DFT results

red lead (Pb3O4) [Pbam], Bi(Pb) center (site 1 of 2), 1 in 12
functional: DD-r²SCANH
remark: doubtful: a hybrid seldom loses a moment, so this one has probably kept a false state from its start
computed widest gap near the Fermi level: 0.870 eV
computed gap between filled and empty levels: 0.000 eV
net spin moment of the cell: 0.000 μB
largest spin moment on one atom: 0.000 μB
measured: undoped Pb3O4 (red lead, P42/mbc): band gap 2.14 eV

KScTe2 [Cmcm]
functional: PBEsol
volume: 31.4 Å³/atom